DFT results

| Formula | Space group | Case | Theory | Remark | Result |
|---|---|---|---|---|---|
| In2SbTi5 | I4/mmm | - | DFT-PBEsol | - | D(E) averaged from about 0.2 eV below to about 0.2 eV above EF 0.910 states/eV per atom; Voigt–Reuss–Hill shear modulus 62.81 GPa; E_VRH 160.2 GPa; c11 168.6 GPa; c12 105.9 GPa; c13 89.06 GPa |
| Cd3Zr | Pm-3m | (111) surface plane, 10.0 Å thick | HSE03 | doubtful | D(E) averaged from about 0.2 eV below to about 0.2 eV above EF 0.694 states/eV per atom |
| CaIr2Zr | P4/mmm | (110) surface plane, 4.5 Å thick | DFT-r2SCAN | - | D(E) averaged from about 0.2 eV below to about 0.2 eV above EF 0.532 states/eV per atom |
| C3Si2Ta | Cmc2_1 | (110) surface plane, 14.8 Å thick | DFT-PBEsol | - | D(E) averaged from about 0.2 eV below to about 0.2 eV above EF 0.327 states/eV per atom |
| CoFe4Zr5 | P4/mmm | (110) surface plane, 6.6 Å thick | DFT-PBEsol | doubtful | D(E) averaged from about 0.2 eV below to about 0.2 eV above EF 1.224 states/eV per atom; spin polarization near EF -38.63 % |
| GeIn2La3 | P-3m1 | (10-10) surface plane, 14.0 Å thick | DFT-PBEsol | - | D(E) averaged from about 0.2 eV below to about 0.2 eV above EF 0.851 states/eV per atom |
| Ag3Sn4 | C2/m | (001) surface plane, 5.5 Å thick | DFT-r2SCAN | - | D(E) averaged from about 0.2 eV below to about 0.2 eV above EF 0.506 states/eV per atom |
| PtSrZn | P-6m2 | (11-20) surface plane, 8.6 Å thick | DFT-r2SCAN | doubtful | D(E) averaged from about 0.2 eV below to about 0.2 eV above EF 0.423 states/eV per atom |
| AuIn2La3MgPt2 | Amm2 | (110) surface plane, 8.0 Å thick | DFT-PBEsol | - | D(E) averaged from about 0.2 eV below to about 0.2 eV above EF 0.754 states/eV per atom |
| AgPd2Sc2 | P4/mbm | (100) surface plane, 11.0 Å thick | HISS | doubtful | D(E) averaged from about 0.2 eV below to about 0.2 eV above EF 0.500 states/eV per atom |
| AuZn5 | P2_1/m | (010) surface plane, 4.0 Å thick | AM05 | - | D(E) averaged from about 0.2 eV below to about 0.2 eV above EF 0.420 states/eV per atom |
| GaIrSc | P-62m | (10-10) surface plane, 18.2 Å thick | DFT-r2SCAN | - | D(E) averaged from about 0.2 eV below to about 0.2 eV above EF 0.591 states/eV per atom |
| Mg5IrPd4 | P4/mmm | (110) surface, 9.0 Å film | DFT-PBEsol | doubtful | D(E) averaged from about 0.2 eV below to about 0.2 eV above EF 0.464 states/eV per atom |
| RuTi2W | P4/mmm | (110) surface plane, 6.5 Å thick | DFT-r2SCAN | - | D(E) averaged from about 0.2 eV below to about 0.2 eV above EF 1.383 states/eV per atom |
| WRuCu2Al6 | Amm2 | (010) surface, 4.3 Å film | DFT-r2SCAN | doubtful | D(E) averaged from about 0.2 eV below to about 0.2 eV above EF 0.391 states/eV per atom |
| AuBi2In6 | P2/m | (110) surface plane, 7.6 Å thick | r2SCAN+rVV10 | - | D(E) averaged from about 0.2 eV below to about 0.2 eV above EF 0.346 states/eV per atom |
| GaSb | - | (100) film, about 14 Å thick, with Bi for the outermost Sb | DFT-PBEsol | - | D(E) averaged from about 0.2 eV below to about 0.2 eV above EF 0.444 states/eV per atom |
| PtTaZn2 | P4mm | (110) surface plane, 8.0 Å thick | r2SCAN+rVV10+SOC | - | D(E) averaged from about 0.2 eV below to about 0.2 eV above EF 0.493 states/eV per atom |
| Fe2Ni6Pd | - | thin (001)-oriented layer, thickness: approx. 7 Å, indexing: ordered cell, substitution: Mn for outermost Ni | DFT-r2SCAN | - | D(E) averaged from about 0.2 eV below to about 0.2 eV above EF 0.596 states/eV per atom; spin polarization near EF -48.23 %; largest on-site spin moment 4.086 μB |
| Sc2HfNiCu2Al3 | Amm2 | (010) surface, 6.0 Å film | DFT-PBEsol | - | D(E) averaged from about 0.2 eV below to about 0.2 eV above EF 1.016 states/eV per atom |
| Ta2W | - | thin (001)-oriented layer, thickness ~10 Å, V replacing the outermost Ta atoms | DFT-r2SCAN | - | D(E) averaged from about 0.2 eV below to about 0.2 eV above EF 1.144 states/eV per atom; spin polarization near EF 37.42 %; largest on-site spin moment 1.550 μB |
| AuPd2Sn4 | R-3m | (10-11) surface plane, 7.5 Å thick | DFT-PBEsol | - | D(E) averaged from about 0.2 eV below to about 0.2 eV above EF 0.382 states/eV per atom |
| Ru4CuAl5 | - | (110) film, about 9 Å thick ({310} on the underlying cubic axes), with Ni for the outermost Ru | DFT-HSE06 | - | D(E) averaged from about 0.2 eV below to about 0.2 eV above EF 0.273 states/eV per atom |
| FeGa3Mg2 | P6_3/mmc | (10-10) surface plane, 13.5 Å thick | DFT-r2SCAN | - | D(E) averaged from about 0.2 eV below to about 0.2 eV above EF 0.352 states/eV per atom; largest on-site spin moment 2.678 μB |